DFT results

amorphous InGaZnO4 of low density (5.53 g/cm³), Zn atom (bonded to 3 O at 1.85 to 1.95 Å), defect-free, quenched sample 2; DFT-r2SCAN (remark: such values missed their lab check; a learned potential made the glass); quadrupole coupling C_Q of ⁶⁷Zn: 46.2 MHz; field-gradient asymmetry η: 0.52